Computed values

Task: estimate the PBE+U result for InCrO3 in Pna21 (collinear AFM, moments changing sign from one (010) plane to the next) (remark: doubtful: it includes the strain energy of another functional's geometry).
Answer: energy relative to the FM-initialized state 12.09 meV per Cr atom

Q: What does PBE give for MgCdTe2 in P-4m2?
A: The static dielectric constant ε_0 is 9.9.